Simulation summary

Q: What does PBEsol give for MnFeCoPd (P4mm, #99)?
A: The net magnetic moment μ is 1.66 Bohr magnetons per atom.

Q: What does r²SCAN give for the (100) facet of BaMoFeP2 (I-4m2, #119) (7.7 Å slab)?
A: The net magnetic moment μ is 0.46 Bohr magnetons per atom.

Task: estimate the HSEsol result for a (100)-cut slab of MnCo4Ni4 (ca. 11 Å thick, in the ordered crystal's own setting, outermost Ni sites occupied by Pt).
Answer: net magnetic moment μ 1.61 Bohr magnetons per atom

Task: estimate the PBEsol result for a (110) film of Co3Pt2Al (about 8 Å thick ({110} on the underlying tetragonal axes), with Mn for the outermost Al).
Answer: net magnetic moment μ 1.14 Bohr magnetons per atom

Task: estimate the HSE06 result for a (110)-cut slab of ZrCu2In (approx. thickness 9 Å, Co instead of the outermost Cu) (remark: doubtful).
Answer: net magnetic moment μ 0.37 Bohr magnetons per atom

Q: What does MS2 give for a nanosheet of NiCl2 (P6_3mc, #186) (2L)?
A: The net magnetic moment μ is 0.67 Bohr magnetons per atom.

Q: What does r²SCAN give for the (11-20) surface of CoRhF6 (R-3) (9.9 Å film)?
A: The net magnetic moment μ is 0.50 Bohr magnetons per atom.

Q: What does r²SCAN give for a (100)-cut slab of CrRh3 (approx. thickness 8 Å, V instead of the outermost Cr) (remark: doubtful)?
A: The net magnetic moment μ is 0.27 Bohr magnetons per atom.